Simulation summary

According to the study of doping limits (r2SCAN+rVV10, against HSE06's band edges), Ag₂Se (silver(I) selenide) (space group Pnma) has a n-type doping limit below the conduction-band bottom of -0.45 eV.
According to the study of doping limits (r2SCAN, against HSE06's band edges), BaZn₇O₈ (space group P3m1) has a n-type doping limit below the conduction-band bottom of -0.85 eV and a p-type doping limit above the valence-band top of 1.33 eV.
According to the study of doping limits (r2SCAN, against HSE06's band edges), AgCuCdSiTe₄ (space group I4̄) has a n-type doping limit below the conduction-band bottom of 0.696 eV and a p-type doping limit above the valence-band top of 0.00 eV.
According to the study of doping limits (r2SCAN, against HSE06's band edges), Ba5Nb4O15 (space group P-3m1) has a n-type doping limit below the conduction-band bottom of -0.065 eV and a p-type doping limit above the valence-band top of 1.41 eV.
At the the study of doping limits (r2SCAN+rVV10, against HSE06's band edges) level, Bi6MoO12 (space group R-3) shows a n-type doping limit below the conduction-band bottom of 0.41 eV.
At the the study of doping limits (r2SCAN+rVV10, against HSE06's band edges) level, frankdicksonite (barium fluoride) shows a n-type doping limit below the conduction-band bottom of 0.61 eV and a p-type doping limit above the valence-band top of 0.16 eV.
According to the study of doping limits (r2SCAN+rVV10, against HSE06's band edges), Sn₂Sb₂Te₄S (space group P3̄m1) has a n-type doping limit below the conduction-band bottom of 0.42 eV, a p-type doping limit above the valence-band top of -0.34 eV and a lower doping limit of -0.34 eV.
At the the study of doping limits (r2SCAN+rVV10, against HSE06's band edges) level, K₃AgSn₃Se₈ (space group P4/nbm) shows a n-type doping limit below the conduction-band bottom of 0.455 eV and a p-type doping limit above the valence-band top of 0.33 eV.
According to the study of doping limits (r2SCAN, against HSE06's band edges), GaSbO₄ (gallium antimonate) (space group Cmmm) has a n-type doping limit below the conduction-band bottom of -0.56 eV, a p-type doping limit above the valence-band top of 1.80 eV and a lower doping limit of -0.56 eV.
At the the study of doping limits (r2SCAN+rVV10, against HSE06's band edges) level, Ga₂GeTe (space group I4̄2d) shows a n-type doping limit below the conduction-band bottom of 0.40 eV and a p-type doping limit above the valence-band top of -0.17 eV.
According to the study of doping limits (r2SCAN, against HSE06's band edges), NaSnP (space group P6₃mc) has a n-type doping limit below the conduction-band bottom of -0.42 eV and a p-type doping limit above the valence-band top of -0.55 eV.
According to the study of doping limits (r2SCAN, against HSE06's band edges), Ti9SnO20 (space group C2/m) has a n-type doping limit below the conduction-band bottom of 0.20 eV and a p-type doping limit above the valence-band top of 1.43 eV.
At the the study of doping limits (r2SCAN, against HSE06's band edges) level, AgIn₂AsSe₂ (space group I4̄m2) shows a n-type doping limit below the conduction-band bottom of -0.56 eV, a p-type doping limit above the valence-band top of 0.38 eV and a higher doping limit of 0.38 eV.
At the the study of doping limits (r2SCAN+rVV10, against HSE06's band edges) level, Sc₇PI₁₂ (space group R3̄) shows a n-type doping limit below the conduction-band bottom of 0.122 eV and a p-type doping limit above the valence-band top of -0.49 eV.
According to the study of doping limits (r2SCAN, against HSE06's band edges), Cu₂CdO₄ (space group I4₁/a) has a n-type doping limit below the conduction-band bottom of -1.55 eV, a p-type doping limit above the valence-band top of 0.19 eV and a lower doping limit of -1.55 eV.
According to the study of doping limits (r2SCAN, against HSE06's band edges), Ga₂SbP (space group I4̄2d) has a n-type doping limit below the conduction-band bottom of 0.07 eV and a p-type doping limit above the valence-band top of -0.76 eV.